{"formula": "amorphous InGaZnO4", "case": "Ga atom (bonded to 4 O; 2.95 Å from the defect) at an O vacancy (charge 0; the missing O was bonded to 3 In and 1 Zn; nearest metals In at 1.3 Å, In at 2.1 Å, Zn at 2.2 Å, In at 2.9 Å and Ga at 3.0 Å)", "xc": "r²SCAN", "remark": "not checked against measurements; a learned potential made the glass; with the core hole its sign may differ", "initial-state Ga 1s binding-energy shift (relative to its element's mean in the defect-free film) [eV]": 0.18, "initial-state Ga 1s binding-energy shift (relative to the same atom without the defect) [eV]": 0.22}